In<sub>4</sub>Sb<sub>3</sub>P (P-43m, #215); HSE06 (remark: doubtful: it includes the strain energy of another functional's geometry); ΔE<sub>mix</sub> vs. F-43m InP and F-43m InSb 35.94 meV/atom